| Crystal | Symmetry | System | Theory | Remark | Density of states within about 0.4 eV of the Fermi level [states/eV per atom] |
|---|---|---|---|---|---|
| Ta-Mn-Rh compound TaMn$_4$Rh | F$\bar{4}$3m | Ru substitutional on Rh ($\mathrm{Ru_{Rh}}$), 1 in 4 | rMS-RPBEl | doubtful: the average over energy may be far from the value at the Fermi level itself, and can even change the other way | 1.120 |